Simulation summary

am-In2O3, In atom (bonded to 6 O at 2.10 to 2.37 Å), defect-free, melt-quenched sample 5
functional: HSE06 on r2SCAN geometries
remark: such values missed their lab check, which had only other elements; a learned potential made the glass; the sign means little, as η is near 1
¹¹⁵In C_Q: 201 MHz

InGaZnO4 (IGZO) (space group P2/m, #10), nearest-neighbor Li_Zn–N_O pair, cation-ordered model, O sublattice site surrounded by 2 Ga + 2 Zn at 2.03 Å on average, spin moment 0 μB at charge 0 and 1 μB at charge -1, higher-energy local minimum at charge 0
functional: HISS
remark: one charge is never the lowest (negative U); a lower electronic state was found
ΔQ (0/-1): 2.13 amu^½ Å
largest single-atom relaxation between charge states 0 and -1: 0.11 angstrom

rhombohedral bismuth selenide, P_i center
functional: r2SCAN+rVV10 with HSE06 band edges
remark: a lower state may be missing; an unsure finite-size correction; unreliable, as a larger cell changes the relaxation energy greatly; this method missed its lab check on levels
reorganization energy for electron capture by the q = +5 defect: 0.24 eV
average phonon energy for electron capture in charge state +5: 19 meV

*Al(C2H5)2F → *Al(C2H5)2 + *F on the Al/Ru-terminated RuAl(110) facet
functional: r2SCAN+rVV10//rev-vdW-DF2
remark: this method puts whole depositions too far uphill; the slab's lower magnetic state isn't used
reaction energy at infinite separation of the adsorbed species: 0.63 eV

SiHCl3* → SiCl3* + H* on Ni/Si-terminated NiSi(111) with 1.9 (EtCp) per nm² already adsorbed, cell cross-section 1.54 nm^2
functional: optB88-vdW//rev-vdW-DF2
remark: the same calculation in rev-vdW-DF2 missed its lab check on clean surfaces' barriers; the saddle is mainly another motion than the bond's breaking; the clean surface's cell may differ in width
difference in gas-referenced transition-state energy between the covered and clean surfaces (covered − clean): -0.20 eV

amorphous oxide of Ga and Zn in the atomic ratio 5:1, Ga atom (bonded to 5 O; 3.27 Å from the defect) (the lower in coupling of 2 such) at an O vacancy (charge 0; the missing O was bonded to 3 Ga; nearest metals Ga at 1.5 Å, Ga at 1.5 Å, Ga at 2.4 Å, Ga at 2.9 Å and Ga at 3.3 Å)
functional: LAK on r2SCAN geometries
remark: such values missed their lab check; a learned potential made the glass
⁷¹Ga quadrupole coupling constant (C_Q): 13.7 MHz

interstitial H near the SiO2/Si(111) interface, depth of 0.1 Å in amorphous SiO2 from interface 1, 2 Si neighbor(s) in charge state +1, 1 Si neighbor(s) in charge state -1
functional: HISS
remark: one site in one model; shallow levels aren't counted; its rebonding leaves an atom further out short of a bond
equilibrium charge state at EF = E_VBM of Si: 1 e
stable charge q with the Fermi energy at the bottom of the Si conduction band: -1 e

otherwise H-covered Si(110), band of the symmetric C-H stretch of CH3 bonded to Si (one mode per cell) at the reacting site after the step SiH3CH3(g) → SiH2CH3* + H* (at two bonded surface atoms (bare Ge and bare Ge)), 1.3 nm² cell
functional: rev-vdW-DF2
remark: the product may have lower forms
harmonic vibrational frequency: 2936 cm^-1

SiC (silicon carbide) (space group P6_3mc, #186), Si-site Sc at the C core of the vacancy-type Frank partial dislocation, 4H polytype, b = 1/4[0001], line direction ⟨11-20⟩, fault plane (0001), lowest-energy core found, one defect every 12.3 Å along the line
functional: DFT-r2SCAN
nearest-neighbor distance of Sc in bulk, q = -1: 2.11 angstrom
Löwdin charge of Sc in the bulk, charge state -1: 1.06 e

IrSi (iridium monosilicide) (space group Pnma, #62), vanadium interstitial migration, lattice constants ordered as b < a < c
functional: DFT-r2SCAN
remark: not checked against measurements
migration barrier in all three dimensions: 1.65 eV
solution energy at the highest saddle point, relative to bulk V: 3.19 eV

alpha-Al2O3 (space group R-3c), interstitial Ta, charge +1, spin 1, about S6 symmetry, nucleus: Al with 6 O at 1.79 to 2.23 Å, 2.3 Å from the atom with the most spin, mean of 2 alike
functional: r2SCAN on HSE06 geometries
²⁷Al CQ: -14.2 MHz
N↑ − N↓ in the atom's Voronoi cell: 0.022 electrons

ZrCp(NMe2)3 adsorbed on a free monolayer of WS2, coverage 0.72 × 10¹⁴ cm⁻², molecular state
functional: rev-vdW-DF2//r2SCAN+rVV10
remark: not checked against measurements
electronic adsorption energy ΔE_ads, exothermic negative: -0.71 eV